DFT results

With WC, we obtain for the (010) surface plane of SrBiF5 (C2/c) (8.0 Å slab) a calculated Eg of 4.42 eV.
With HSE06+D3, we obtain for ordered Hf0.5Zr0.5S2 (C2/m) a calculated Eg of 1.86 eV.
Calculations on Ca3Pd2Ga3Ge (P-62m) with r2SCAN+SOC yield a calculated Eg of 0.00 eV.
With HISS, we obtain for the (11-20) surface of In4P2AsSb (P3m1) (10.7 Å film) a calculated Eg of 1.57 eV.
Calculations on Cu5Ge (Cmmm) with HISS yield a calculated Eg of 0.00 eV.
With HSE06, we obtain for a thin film exposing the (010) face of Hf2TiIrO8 (thickness ≈ 10 Å, indexed as {110} in the underlying tetragonal cell) a calculated Eg of 0.00 eV.
Calculations on the (110) surface plane of Ca2AuN (Cmcm) (3.4 Å slab) with LDA yield a calculated Eg of 0.61 eV.
Calculations on Sr2SeH2 (C2/m) with SCAN yield a calculated Eg of 2.63 eV.
Calculations on the (11-20) surface plane of ZnGa4As4S (R3m) (7.9 Å slab) with HISS+SOC yield a calculated Eg of 2.04 eV.
With HISS+SOC, we obtain for the (100) surface plane of LaPdSb2 (P4/nmm) (4.5 Å slab) a calculated Eg of 0.00 eV.
With r²SCAN, we obtain for Cs2HfBr4ClI (I4mm) a calculated Eg of 3.17 eV.
With PBEsol, we obtain for the (11-20) surface plane of AlGeP (P3m1) (5.9 Å slab) a calculated Eg of 0.00 eV.
Calculations on the (100) surface plane of ordered Cd0.8Hg0.2S0.8Te0.2 (Imm2) (8.5 Å slab) with HSE06 yield a calculated Eg of 1.64 eV.
With PBEsol+DMFT, we obtain for the (001) surface plane of Ni2Cu (C2/c) (10.1 Å slab) a calculated Eg of 0.00 eV.
With GLLB-SC, we obtain for PtIBrCl (C2) a calculated Eg of 1.28 eV.
With r2SCAN+rVV10, we obtain for Pb3Sn2SeTe4 (I4/mmm) (remark: doubtful: the gap is so narrow that the bands may be crossed or inverted) a calculated Eg of 0.14 eV.